a free-standing (100) slab of monoclinic (P21/c) ZrO2 with 6 cation layers (at +3% biaxial strain, bare) was studied in r2SCAN+rVV10 (remark: not checked against measurements), where its bulk stress σxx at the same strain (x along the 5.39 Å in-plane cell edge, tension positive) equals 11.47 GPa, its in-plane stress perpendicular to the 5.39 Å cell edge in the bulk crystal at the same strain (tensile positive) equals 9.34 GPa, its σ12 magnitude for bulk material strained to match the film (axis 1 along the 5.39 Å cell edge, axis 2 in-plane) equals 0.01 GPa, its surface stress along the 5.39 Å cell edge (tensile positive) equals -0.63 N/m, its surface stress f⊥ (perpendicular to the 5.39 Å cell edge, positive for tension) equals -0.16 N/m and its shear surface stress along the 5.39 Å cell edge (absolute value) equals 0.00 N/m.